First-principles data

BEEF-vdW run on GeAs4STe6 (P-3m1, #164) finished: mean electron effective mass = 0.16 electron masses
r2SCAN meta-GGA run on Ga2AsSb (P3m1, #156), +1.2% uniaxial deformation along [11-20] (remark: without LO-TO splitting) finished: highest zone-center phonon frequency = 255 cm⁻¹
r2SCAN meta-GGA run on Sr2BaCd (P4mm, #99) finished: volume = 47 Å³ per atom
WC run on LaPdZnPb2 (I-4m2, #119) finished: density of states within about 0.2 eV of the Fermi level = 0.293 states/eV per atom
DFT (PBEsol) run on Pb3SnS4 (C2/m, #12), +0.75% biaxial strain parallel to (001) (remark: doubtful: differences from other cells or methods may come from unequal k-meshes, smearings or other settings) finished: lowest optical phonon at the zone centre (negative if imaginary) = 36.75 cm⁻¹
r²SCAN0 run on Mg2Cd3SSe4 (R3m), -1.5% biaxial strain in the (0001) plane finished: calculated band gap = 2.9 eV
DD-RSH-CAM run on Ge2LaNbO6 (R3, #146) finished: calculated smallest direct gap = 4.080 eV
DFT (PBEsol) run on Cs4AsI (R-3m, #166) (remark: doubtful: it relaxed to a cell whose proportions differ from the given one's by over 8%) finished: volume = 56 Å³ per atom